DFT results

| Compound | Symmetry | System | Method | Remark | Result |
|---|---|---|---|---|---|
| P | Amm2 | neutral Cu interstitial, 24-atom cell, from the pure elements | DFT-LDA | doubtful: it includes the strain energy of another functional's geometry | defect formation energy -0.06 eV |
| Au₅CuBi₄ | I4, #79 | (110) surface, thickness t = 6.1 Å | DFT-LDA | doubtful: it includes the strain energy of another functional's geometry | surface energy 0.82 J/m2 |
| CaMgCu | Pbcm, #57 | (100) surface, thickness t = 17.1 Å | HSE06 hybrid DFT | doubtful: it includes the strain energy of another functional's geometry | surface energy 0.64 J/m2 |
| NaCaIrH₆ | F4̄3m, #216 | neutral antisite Ir on the Na sublattice (Ir_{Na}), 72 atoms per supercell | r2SCAN meta-GGA | - | mean outward shift of the defect site's first shell of neighbours 0.022 Å; largest shift of a host atom 0.147 Å |
| K₂SCl₄Br₂ | I4/m, #87 | (101) surface, thickness t = 22.7 Å | PBEsol+D3(BJ) | - | calculated band gap 1.94 eV |
| Cs2K2OsO4 | C2/m | Sb substituting for Os, 1 in 4 | HSE06 hybrid DFT | - | calculated widest gap near the Fermi level 1.016 eV; calculated gap between filled and empty levels 0.805 eV; net spin moment of the cell 7 μB; largest spin moment on one atom 1.004 μB |
| Co₃GaAl₂ | P4/mmm, #123 | - | r2SCAN meta-GGA | - | density of states within about 0.2 eV of the Fermi level 0.453 states/eV per atom |
| NbSn₂Se₃S₃ | Cm, #8 | - | r2SCAN+D3(BJ) | - | energy of formation -0.67 eV/atom |
| Al₆PAs₅ | C2, #5 | (100) surface, thickness t = 6.0 Å | r2SCAN+D3(BJ) | doubtful: it includes the strain energy of another functional's geometry | surface energy 1.06 J/m2 |
| shandite-type Pd₃Tl₂S₂ | - | neutral vacancy on the S sublattice (V_{S}), 28-atom supercell, referenced to the pure elements | r2SCAN meta-GGA | - | defect formation energy 2.24 eV |
| AgSn2As3 | Cc | Al substituting for Sn (site 2 of 2), 1 in 12 | DFT (PBEsol) | - | substitution energy -0.50 eV |
| BaIn₂Te₄ | I422, #97 | (100) surface, thickness t = 12.7 Å | r2SCAN meta-GGA | - | electron affinity 4.11 eV |
| ordered Mg₀.₂₅Zn₀.₇₅O | Cmcm, #63 | - | SevenNet-l3i5 (machine-learned potential) | - | volume 12.9 Å³/atom |
| Ca₄Ga₂Al | R3̄m, #166 | - | r2SCAN meta-GGA | - | lattice constant a 5.161 Å; lattice constant c 25.35 Å; density 2.784 g/cm³; mean distance to the nearest neighbour 3.149 Å; shortest distance between two atoms 3.113 Å |
| IrNi₄ | - | (100) thin film, ≈8-Å-thick layer, film plane {310} in the underlying cubic frame, outermost Ni exchanged for Pt | DFT (PBEsol) | - | net moment 0.46 μB/atom |
| Sc3BiTe2 | Immm | - | PET-OMat-S (machine-learned potential) | - | shear modulus (Hill average) 26.60 GPa; Young's modulus (Hill average) 69.51 GPa; Poisson's ratio (Hill average) 0.306; longitudinal speed of sound in a polycrystal 3.884 km/s; transverse speed of sound in a polycrystal 2.052 km/s; elastic Debye temperature 229.8 K |